Computed values

With r²SCAN, we obtain for LiScNiSn [F-43m] a ρ of 6.12 g/cm^3, a signed distance to the hull of all other phases (positive above) of -56 meV atom⁻¹ and an energy of cohesion of 4.01 eV per atom.
With r2SCAN+rVV10, we obtain for monoclinic Cs2InBTe5 [Cc] a calculated energy band gap of 1.7 eV.
With r²SCAN, we obtain for rhombohedral Ti2CoAl3(11-23) surface [R-3m] a specific surface energy of 1.9 J m-2.
With r²SCAN, we obtain for cubic Ti3Co2BeO [Fd-3m] an average volume per atom of 11 Å³ per atom.
Calculations on triclinic Cs16Li16Co7O28(CO4) [P1] with r2SCAN+U yield a ρ of 4.48 g/cm^3 and a signed distance to the hull of all other phases (positive above) of 32 meV atom⁻¹.
With r2SCAN+U, we obtain for orthorhombic AcRuO3 [Pnma] a ρ of 9.41 g/cm^3 and a signed distance to the hull of all other phases (positive above) of 7 meV atom⁻¹.
Calculations on trigonal V2AsTe3I [P3m1] with r2SCAN+D4 yield a ρ of 5.99 g/cm^3.
Calculations on monoclinic VO2 [C2/m] with r²SCAN yield a ρ of 3.79 g/cm^3, a signed distance to the hull of all other phases (positive above) of 40 meV atom⁻¹, an energy of cohesion of 6.05 eV per atom and an electronic density of states at the Fermi level N(EF) of 0.16 per eV per atom. In experiments on VO2 (P21/c), the density is 4.65 g/cm³. In experiments on VO2 (P21/c), the cohesive energy is 5.96 eV per atom (heats of formation).
With HSE06, we obtain for monoclinic BiAl5Si2Te4 [C2/m] a calculated lowest direct bandgap of 0.98 eV and a bandgap calculated with spin–orbit coupling (SOC) of 0.88 eV.
With HSE06, we obtain for orthorhombic Bi2ZrO5 [Pnma] an average volume per atom of 13 Å³ per atom.
With r²SCAN, we obtain for YNiH3 [Cmcm] a compression modulus of 105 GPa.
Calculations on Y11GaW12O48 [Cm] with r2SCAN+U yield a calculated energy band gap of 2.1 eV.
With HSEsol, we obtain for triclinic Mg11Cd6Zn12SnSe30 [P1] an average volume per atom of 25 Å³ per atom.
Calculations on CdIr2Se4 [Fd-3m] with r2SCAN+rVV10 yield an enthalpy of formation of -0.5 eV per atom.
With r2SCAN+rVV10, we obtain for triclinic Rb6CuZnNb3Te12 [P-1] an average volume per atom of 38 Å³ per atom.
With r2SCAN with independent particles and HSE06's gap, we obtain for orthorhombic Na3GaSiO5 [Pna2_1] (gap: HSE06, wavelength: 589, thickness: 500) a spread in the absorption edge across light polarizations of 0.30 eV, an absorption coefficient at 589 nm of 0.00 per μm, a maximum theoretical power conversion efficiency (PCE) of a solar absorber layer 500 nm thick of 0.0 %, a high-frequency dielectric constant ε∞ in the independent-particle approximation of 2.51 and an Abbe value of 49.0.
With r2SCAN+rVV10, we obtain for trigonal NiAlTe2 [P-3m1] a magnetization M of 0.0 μB per atom.
Calculations on cubic Ho3Ni6Si2 [Im-3m] with r²SCAN yield a compression modulus of 134 GPa.
Calculations on trigonal BaBi2Te2O12 [P-3] with r2SCAN+rVV10 yield a shear modulus of 17 GPa and a Young's modulus (Y) of 46 GPa.
Calculations on monoclinic Ti3Al5(1 1 1) surface [C2/m] with r²SCAN yield a specific surface energy of 1.8 J m-2.
Calculations on orthorhombic Ca3MgTe4 [Cmmm] with r²SCAN yield a compression modulus of 42 GPa.
Calculations on In2Ti10N9 [R-3m] with r²SCAN yield an enthalpy of formation of -1.7 eV per atom.
Calculations on hexagonal Y7CmB16 [P6/mmm] with r²SCAN yield a ρ of 5.91 g/cm^3, a signed distance to the hull of all other phases (positive above) of 27 meV atom⁻¹, an energy of cohesion of 6.09 eV per atom and an electronic density of states at the Fermi level N(EF) of 0.29 per eV per atom.
Calculations on orthorhombic HoErOsB6 [Pbam] with LDA yield a compression modulus of 242 GPa.